DFT results

Formula & Space group & Theory & Result \\
\hline
monoclinic LaMoON$_2$ & P2$_1$/c, No. 14 & r2SCAN & occupation n_5d per La atom 1.2; La 5d-band center vs. E$_F$ (occupied states) -4.52 eV; occupation n_4f per La atom 0.2; La 4f-band center vs. E$_F$ (occupied states) -3.21 eV; occupation n_4d per Mo atom 3.9; Mo 4d-band center vs. E$_F$ (occupied states) -4.63 eV \\
hexagonal SnTa$_3$Se$_6$ & P6$_3$/mcm, No. 193 & r2SCAN & ε$_2$ at 0.5 eV excluding the intraband (Drude) term 3.1; ε$_2$ at 0.75 eV excluding the intraband (Drude) term 1.5; ε$_2$ at 1 eV excluding the intraband (Drude) term 2.0; ε$_2$ at 1.25 eV excluding the intraband (Drude) term 1.8; ε$_2$ at 1.5 eV excluding the intraband (Drude) term 4.9; ε$_2$ at 2 eV excluding the intraband (Drude) term 8.8 \\